First-principles data

1. α-cristobalite SiO2(101) with 4.9 single silanols per nm², C atom (in C12H21O5Ti; bonded to 3 C and Ti; C-C 1.38 to 1.52 Å, C-Ti 2.65 Å; one of 2 alike) of the adsorbed product of the step O-Ti(C5Me5)(OMe)2* + O3 → O-Ti(OMe)2(C5Me5O3)* (earlier: Ti(C5Me5)(OMe)3 binds at O-H and loses OMe as MeOH), coverage 0.61 per nm²: PBEsol ΔSCF on r²SCAN+rVV10 geometries (remark: not checked against measurements; the product may have lower forms) core-level C 1s binding-energy shift (relative to C bonded to 3 C and Ti in gaseous Ti(C5Me5)(OMe)3) 0.29 eV
2. β-Si3N4(0001) slab with 6.0 F and 6.0 NH per nm² on its surface, C atom (in C2H5; bonded to 3 H and C) of reacted AlEt3 (split into C4H10AlF (with F from the slab, on F) and C2H5 (on Si)), adsorbate coverage of 0.67 per nm²: HSE06 ΔSCF on r²SCAN+rVV10 geometries (remark: not checked against measurements; other products may be lower) C 1s CLS (zero at C attached to 3 H and C in gas-phase AlEt3) -0.09 eV